SiCl4* on Ni/Si-terminated NiSi(111) precovered with 1.7 CH2CHCH2/nm², slab cell with a surface area of 1.16 nm²
functional: rev-vdW-DF2
net atoms-in-molecules (AIM) charge of the adsorbate: -0.05 e
ΔΦ (after minus before adsorption): -0.02 eV
highest harmonic vibrational frequency of the adsorbate: 588 1/cm

hydroxylated α-cristobalite SiO2(101) with 4.9 single silanols per nm², reaction O-SiH2Me* + O3 → O-SiH2(OOOMe)* (oxidant's insertion; following O-H* + SiH3Me → O-SiH2Me* + H2; the grafted Si is bonded to one O of the surface), in-plane supercell area 1.63 nm²
functional: transition-state theory on ωB97M-V//r2SCAN+rVV10
remark: not checked against measurements; a lower path may exist; one determinant describes ozone poorly
log rate (base 10, s⁻¹ per free site) with the gas at 1 Torr as the initial state, at 100 °C: -12.1
log rate (base 10, s⁻¹ per free site) with the gas at 1 Torr as the initial state, at 200 °C: -9.2
log rate (base 10, s⁻¹ per free site) with the gas at 1 Torr as the initial state, at 300 °C: -7.3
log rate (base 10, s⁻¹ per free site) with the gas at 1 Torr as the initial state, at 400 °C: -5.9
log10 of the rate constant in s⁻¹ from the adsorbed state at 100 °C: -5.2
log10 of the rate constant in s⁻¹ from the adsorbed state at 200 °C: -1.7

one adsorbed Os atom on an Rh(110) substrate
functional: transition-state theory on RPBE with PBEsol's prefactor
remark: the same calculation in r2SCAN+rVV10 missed its lab check on barriers; functionals disagree on its spin; the prefactor is assumed, and may be tenfold off
per-path rate constant for adatom exchange with a surface atom at 25 °C: 480 s⁻¹
per-path rate constant for adatom exchange with a surface atom at 100 °C: 39000 s⁻¹
per-path rate constant for adatom exchange with a surface atom at 250 °C: 5.8e+06 s⁻¹
per-path rate constant for adatom exchange with a surface atom at 400 °C: 9.4e+07 s⁻¹

single interstitial Ni atom in a-InGaZnO4, averaged over cells with only the lowest-energy site of each counted
functional: HSE06 on r2SCAN geometries
remark: not checked against measurements; a learned potential made the glass
(+3/+2) CTL above the VBM: 0.66 eV

O vacancy near the interface of HfO2/SiO2 on Si(110), Si-coordinated site (CN = 2) in a-SiO2, d = 1.2 Å from interface 1, upper Si(110) face in contact with SiO2
functional: HSE06 hybrid DFT
remark: one site in one model; a metastable level; not converged with the cell's size; this method missed its lab check
thermodynamic charge-state transition energy (+2/+1) from the top of the silicon valence band: 0.20 eV
separation of the Si conduction-band bottom from the +2/+1 charge-state transition level, E_CBM − ε: 0.92 eV
(+2/+1) charge transition level above the VBM of amorphous SiO2: 3.78 eV
(+2/+1) charge transition level below the CBM of amorphous SiO2: 3.69 eV
(+2/+1) charge transition level above the VBM of amorphous HfO2: 3.06 eV
(+2/+1) charge transition level below the CBM of amorphous HfO2: 2.50 eV

AuAl2 [Fm-3m], Ca on Au's site, rich limits set by the pure elements or spontaneous vacancies, ignoring other compounds
functional: optB86b-vdW on r2SCAN geometries
remark: not checked against measurements
heat of solution of bulk calcium at the Au-rich limit: 3.30 eV
heat of solution of bulk calcium at the Al-rich limit: 1.98 eV

zinc-blende Si0.5Ge0.5 [F-43m], substitutional gold on the silicon site, ordered alloy, total magnetic moment 1 μB for q = 0 and 0 μB for q = -1
functional: HISS + one-dimensional multiphonon theory with HSE06 coupling
remark: the spin is unsure; a lower electronic state was found; from an extrapolated curve; other routes probably dominate; such values missed their lab check badly, and real capture can be far faster
hole trapping cross-section at 300 K, direct multiphonon mechanism, trap charge -1 before capture: 6.3e-18 cm²

amorphous SrTiO3, reaction Sr-O + H2 → Sr-H + H-O of one molecule with one Sr-O bond, at one 2.59 Å bond picked as typical, with the attacked Sr bonded to 7 O, and the leaving O to 1 Ti and 3 Sr at angles of 89°, 97° and 110° to the bond
functional: r2SCAN+rVV10
remark: not checked against measurements; a learned potential made the glass; other bonds change too; the search is unsure in glasses with a metal
encounter complex energy relative to the infinitely separated molecule and glass: 0.48 eV

4H-SiC [P63mc], Ge on Si's site next to vanadium (V, which isn't a vacancy) on Si's site, 4H polytype, charge 0, spin 1/2, on the hexagonal site of Si and the quasi-cubic site of Si, about Cs symmetry, nucleus: Ge with 4 C at 1.95 to 1.97 Å, part of the defect, 3.14 Å from the atom with the most spin
functional: r2SCAN on HSE06 geometries
remark: the isotropic part lacks core polarization
isotropic ⁷³Ge hyperfine constant: -0.48 MHz
anisotropic ⁷³Ge hyperfine coupling constant b (A∥ = a + 2b): 0.22 MHz

wurtzite GaN with Be on 16.7% of the cation sites and Zr on 16.7% of the cation sites, stress-free, one quasi-random Ga32Be8Zr8N48 cell, lowest unconstrained path found for polarization reversal in 48 formula units
functional: HSE06 on r2SCAN+rVV10 geometries
remark: not checked against measurements
ferroelectric switching barrier: 68.7 meV per formula unit

interstitial oxygen close to the interface of SiO2 with the (1-100) face of 4H-SiC, depth of 0.1 Å in amorphous SiO2 from interface 2, 3 Si neighbor(s) in charge state +2, 2 Si neighbor(s) in charge state -2
functional: TASK
remark: one site in one model; shallow levels aren't counted; includes a wider rearrangement of the stack; its rebonding leaves an atom further out short of a bond; the defect moves or rebonds away from this site; its depth differs with its charge
stable charge state in the p-type limit (E_F at the top of the 4H-SiC valence band): 2 e
defect charge state with the Fermi level at the conduction band edge of 4H-SiC: -2 e

gallium zinc oxide (amorphous, 2 Ga per 1 Zn), O atom (bonded to 2 Ga and 2 Zn; to 2 Ga and 1 Zn without the defect; 3.61 Å from the defect) at interstitial H (charge -1; as H on metal; nearest metals Zn at 1.7 Å, Ga at 1.7 Å, Ga at 3.2 Å, Ga at 3.3 Å and Ga at 3.4 Å)
functional: r2SCAN meta-GGA
remark: not checked against measurements; a learned potential made the glass; usually not the lowest form at this charge; includes a lasting rearrangement of the glass; without the cell's charged background, about 0.2 eV higher per unit of positive charge; with the core hole its sign may differ
initial-state chemical shift of the O 1s binding energy from its mean in the defect-free film: 0.66 eV
defect-induced initial-state shift in the O 1s binding energy of the same atom: 0.53 eV

V_O defect in the interface region of a-La2O3 on a-SiO2, 1.8 Å into the amorphous La2O3 from interface 1, total charge 0, reaction: the O vacancy + H2 → 2 H on its cations
functional: r2SCAN+rVV10
remark: one path at one site in one model; the top is that of the reactants' approach, before the bond breaks; a lower spin state wasn't relaxed; not checked against measurements
energy of the transition state with respect to the neutral site plus free H2: 0.08 eV

Ru(0001), with a quarter layer of O in hcp hollows (2×2), recoil ejection of Ru from the surface, outward normal kick of 9.66 eV, Ru site with 10 Ru-Ru and 1 Ru-O bonds to the surface, 1.14 Å down from the uppermost atom, 1.01 nm² surface cell at 0 K, one trajectory
functional: r2SCAN molecular dynamics
E_⊥(Ru) at t = 13.82 fs: 8.09 eV
E_⊥(Ru) at t = 25.67 fs: 6.80 eV
E_⊥(Ru) at t = 41.13 fs: 5.58 eV
E_⊥(Ru) at t = 58.47 fs: 4.14 eV
E_⊥(Ru) at t = 76.47 fs: 2.99 eV
E_⊥(Ru) at t = 97.47 fs: 2.04 eV

m-HfO2(-111), clean surface, etch step Cl2(g) → Cl (on 1 Hf and 1 O) + Cl (on 1 Hf), with the surface's Hf-O parted (Cl2 breaking its Cl-Cl bond), 1.31 nm² slab cell
functional: HSE06-D3(BJ)//r2SCAN+rVV10
remark: not checked against measurements
reactant adsorption energy before reaction (negative means binding): -0.66 eV
energy of the product relative to the separated reactants: -0.99 eV

indium zinc oxide (amorphous, 1 In per 2 Zn), Zn atom (bonded to 4 O at 1.92 to 2.02 Å), melt-quench model no. 6, without defects
functional: r2SCAN meta-GGA
remark: such values missed their lab check; a learned potential made the glass
QCC C_Q for Zn-67: -15.5 MHz
asymmetry parameter η of the electric field gradient tensor: 0.58

Si(111), with one H on each top Si atom, S atom (bonded to 2 Si of the surface) of adsorbed atomic S, coverage 0.87 per nm²
functional: PBEsol ΔSCF on r2SCAN+rVV10 geometries
remark: not checked against measurements; at best metastable, as a reacted form is lower; a bond of the surface opens
S 2p3/2 core-level shift with respect to S bound to 2 H atoms in gaseous H2S: -3.86 eV

reaction of SiH(CH3)3 with CH3CH2OH to form Si(CH3)3(OCH2CH3) and H2 in the gas phase
functional: transition-state theory with Eckart tunneling on PW6B95-D3(BJ)//ωB97X-D3(BJ)
remark: the same calculation in ωB97M-V missed its lab check on rates
log₁₀[k_∞(100 °C)/(cm³ molec⁻¹ s⁻¹)]: -34.3
log₁₀[k_∞(200 °C)/(cm³ molec⁻¹ s⁻¹)]: -30.2
log₁₀[k_∞(300 °C)/(cm³ molec⁻¹ s⁻¹)]: -27.5
log₁₀[k_∞(400 °C)/(cm³ molec⁻¹ s⁻¹)]: -25.5

Sb substituting for Ru in amorphous Ru80P20, averaged over the different sites
functional: r2SCAN meta-GGA
remark: not checked against measurements; a learned potential made the glass
substitutional formation energy referenced to bulk Sb and bulk Ru: 0.24 eV

aqueous-phase Si-H cleavage reaction between HF and the Si(SiH3)3-H cluster representing silicon, 2 extra explicit H2O, [etchant] = 1 M, associative pathway
functional: ωB97M-V/C-PCM//B3LYP-D4
remark: this method missed its lab check
complexation free energy at 25 °C (reactant complex minus separated reactants): 37.9 kJ/mol
ΔG(INT) vs. separated reactants (adduct, 25 °C): 138.0 kJ/mol
G(TS2) − G(separated reactants) for Si–H cleavage with 2 H transfers at 25 °C: 148.1 kJ/mol
product-complex free energy at 25 °C, referenced to the free reactants: -25.8 kJ/mol

transition state for diffusion of C into the Al-terminated θ-CuAl2(001) surface, 1.4 C/nm², most stable subsurface site at depth ≤ 2.15 Å ↔ most stable site at depth 2.15–5 Å
functional: rev-vdW-DF2
vertical position of C above the clean surface's outermost atoms: -2.66 angstrom
shortest d(C–Al): 1.99 angstrom
shortest d(C–Cu): 2.21 angstrom
net Bader charge of C: -2.55 e

reaction SiHCl3* → SiCl3* + H* on Si-terminated PtSi(011) (axes b < a < c) precovered with 3.8 CH2CHCH2 per nm², slab cell with a surface area of 1.58 nm²
functional: optB88-vdW//rev-vdW-DF2
remark: the same calculation in rev-vdW-DF2 missed its lab check on clean surfaces' barriers; the barrier may be too high, as the path starts above the reactants' lowest state; it binds differently on the clean surface
coverage-induced shift of the transition-state energy from its clean-surface value, both relative to the gas phase: 0.41 eV

CF2C(O)CHC(CF)O adsorbate on Al/Cu-terminated η2-CuAl(001) slab (axes b < c < a)
functional: r2SCAN+rVV10//rev-vdW-DF2
remark: the same calculation in rev-vdW-DF2 missed its lab check
formation energy referenced to gas-phase H2O, CH4, HF and H2: 8.15 eV

abstraction reaction TiF4 + GeH3 → TiF3 + GeH3F in the gas phase
functional: ωB97X-D3(BJ)
doublet TS entropy relative to isolated reactants (T = 298 K, p = 1 bar): -132.3 J/(mol K)
ZPE contribution to ΔH‡ relative to the separated reactants on the doublet surface: 5.6 kJ/mol

amorphous Ga-Zn oxide (Ga:Zn = 1:5), Zn atom (bonded to 3 O; 2.90 Å from the defect) at interstitial H (charge -1; as a hydroxyl; nearest metals Zn at 2.4 Å, Zn at 2.5 Å, Zn at 2.5 Å, Zn at 2.6 Å and Ga at 2.8 Å)
functional: r2SCAN meta-GGA
remark: not checked against measurements; a learned potential made the glass; metals trap two of the electrons, and in HSE06 such forms are almost never as stable as charge +1; includes a lasting rearrangement of the glass; without the cell's charged background, about 0.2 eV higher per unit of positive charge; with the core hole its sign may differ
initial-state chemical shift of the Zn 1s binding energy from its mean in the defect-free film: 0.95 eV
defect-induced initial-state shift in the Zn 1s binding energy of the same atom: 0.14 eV

the aqueous cleavage of the Sn-O bond of Sn(OH)F2-OSn(OH)3 (a cluster model of SnO2) by HF with H3O⁺, 3 further explicit waters, etchant at 1 mol/L, its parts already together, a path on which the metal first binds the new group
functional: ωB97M-V/SMD//B3LYP-D4
remark: this method missed its lab check; the metal has fewer neighbors than in many solids, so may react far more easily than its film; the metal may hold too few waters; ωB97M-V's barriers on metals are below measured ones; forms with a further bridge, which can be much lower, were left out
gas-phase electronic contribution to the activation free energy at 25 °C: -5.8 kJ/mol
continuum solvation correction ΔΔG_solv to the free-energy barrier at 25 °C: 67.2 kJ/mol
zero-point correction to the Gibbs free energy barrier at 25 °C: 2.9 kJ/mol
thermal enthalpy term ΔH‡_therm of the Gibbs energy of activation at 25 °C: -1.2 kJ/mol
-TΔS term in the Gibbs free energy barrier at 25 °C: 3.5 kJ/mol

a-In–Ga–Zn–O with cation ratio In:Ga:Zn = 1:3:2, O atom (bonded to 1 In, 1 Ga and 2 Zn; 3.01 Å from the defect) at an O vacancy (charge 0; the missing O was bonded to 2 In and 1 Ga; nearest metals In at 1.3 Å, In at 1.8 Å, Ga at 2.9 Å, Zn at 3.3 Å and Zn at 3.5 Å)
functional: HSE06 on r2SCAN geometries
remark: such values missed their lab check; a learned potential made the glass
C_Q(¹⁷O): -3.79 MHz

alpha-Al2O3 [R-3c], complex of an oxygen monovacancy and substitutional carbon on the aluminum site, net spin moment: 0 μB for charge +3, 1 μB for charge +2, metastable defect configuration for charge +2
functional: HISS
remark: it has rearranged away from the named sites; one charge is never the lowest (negative U); an unsure charge correction; such barriers missed their lab check, and real ones can be far lower
Marcus-theory energy barrier to electron capture, initial charge +3: 1.11 eV
hole capture barrier E_b (classical, CCD, initial charge state q = +2): 1.19 eV
Marcus barrier for valence-band hole capture by the +2 charge state: 1.17 eV

the reaction Cu(P(CH3)3)Cp(g) + [Al(CH3)2Cl]2(g) → Cu(s) + AlCp(g) + Al(CH3)Cl2(g) + P(CH3)3(g) + 3 CH3(g)
functional: RPBE//rev-vdW-DF2
remark: this method missed its lab check, putting depositions too far uphill
ΔE_rxn (electronic): 6.48 eV
ΔG_rxn (200 °C, each gas at 1 bar): 3.34 eV
ΔG_rxn (300 °C, each gas at 1 bar): 2.77 eV
ΔG_rxn (400 °C, each gas at 1 bar): 2.21 eV

wurtzite AlN [P63mc], Ge on Al's site next to Y on Al's site, charge 0, spin 1/2, about C1 symmetry, nucleus: N with 3 Al at 1.87 to 1.91 Å and 1 Ge at 1.96 Å, 1.96 Å from the atom with the most spin
functional: HSE06 hybrid DFT
remark: this charge is never the stable one
smallest-magnitude principal value of the ¹⁴N hyperfine tensor: 50.3 MHz
nitrogen-14 hyperfine interaction tensor eigenvalue with the middle absolute value: 50.6 MHz
largest-magnitude principal component of the nitrogen-14 hyperfine interaction: 64.0 MHz
core contribution to A_iso(¹⁴N): -3.56 MHz

vacancy of O at the head-to-tail 90° domain wall on (011) in polar orthorhombic (Pca21) Hf0.5Zr0.5O2, a twin that exchanges b and c, by the operation (a,c,b), cations ordered in planes that alternate along a, charge 0, defect at (0.25, 0.75, 0.75) of the non-polar parent's cell, 3-fold O site, one defect per 75 Å² of wall
functional: LDA on r2SCAN+rVV10 geometries
remark: not checked against measurements
abs(ΔE) between the two domains: 0.002 eV

bare β-Mo2N(001), recoil ejection of Mo from the surface, outward normal impulse on the molybdenum atom, bound to the surface via 2 nitrogen neighbors and recessed 0.43 Å from the highest atom, 1.44 nm² simulation cell at 0 K
functional: r2SCAN+rVV10 on r2SCAN geometries
remark: not checked against measurements
unrelaxed removal energy of neutral Mo (all atoms fixed): 8.00 eV